Computed values

| Crystal | Space group | Case | Method | Mean outward shift of the defect site's first shell of neighbours [Å] | Largest shift of a host atom [Å] |
|---|---|---|---|---|---|
| In3AsSb2 | Cm | neutral As-on-Sb antisite, under +2.25% of biaxial strain in the (001) plane, 30-atom cell | DFT (PBEsol) | -0.137 | 0.146 |